First-principles data

[rev-vdW-DF2//r²SCAN+rVV10] non-crystalline SiO2 with free OH at an areal density of 1.4 nm⁻², etch step (*O)3Si(OH) + HF(g) + HF(g) → (*O)2SiF(OH) + *OH + HF(g) (HF breaking the Si-O back bond, with a second HF as the proton's relay), Si site with initial Si-O bond lengths of 1.62, 1.64, 1.64 and 1.66 Å, cleavage of the 1.66 Å bond, 1.45 nm² surface cell (remark: not checked against measurements; one patch of a glass that a learned potential made; one site of one small amorphous model; the surface is metastable, as it has a lower form): simultaneous adsorption energy of both reactant molecules (below zero when bound) = -1.25 eV, reaction energy ΔE at the most favourable site found (isolated reactants to isolated products) = -1.98 eV
[rev-vdW-DF2//r²SCAN+rVV10] (100)-oriented silicon (2×1 surface, 1 NH2 + 1 H on each dimer, all NH2 on one side of the dimer row), etch step (*Si)2(*SiH)Si(NH2) + H2O(g) + H2O(g) → (*Si)2(*SiH)Si(OH) + H2O(g) + NH3(g) (H2O replacing NH2, with a second H2O as the proton's relay), 1.18 nm² slab model (remark: not checked against measurements): simultaneous adsorption energy of both reactant molecules (below zero when bound) = -1.10 eV, reaction energy from separated reactants to separated products = -0.41 eV, final-state energy relative to the separated reactants (products still adsorbed) = -1.02 eV, total desorption energy of the two gaseous products = 0.61 eV